When a (10-10) film of Ca2RhZn3 (about 9 Å thick (on the ordered crystal's own axes), with Sr for the outermost Ca) is calculated with r2SCAN meta-GGA, the work function is 2.24 eV.
When a (11-20)-oriented slab of ScPdSi (about 11 Å thick (on the ordered crystal's own axes)) is calculated with r2SCAN meta-GGA, the work function is 4.20 eV.